DFT results

tetragonal RhIrAl2 (P4/mmm) was studied in DFT-r2SCAN, where its N(EF) with SOC equals 0.30 per eV per atom and its cohesive energy with SOC equals 5.80 eV/atom.
Within r2SCAN+rVV10, Y8RhGe3Te4 (R-3m) is found to have a N(EF) with SOC of 0.44 per eV per atom.
Within DFT-r2SCAN, tetragonal Zr5Ga2Sb (I4/mcm) is found to have a N(EF) with SOC of 0.95 per eV per atom.
Within DFT-r2SCAN, monoclinic CaRh2Bi2 (P21/m) is found to have a N(EF) with SOC of 0.59 per eV per atom.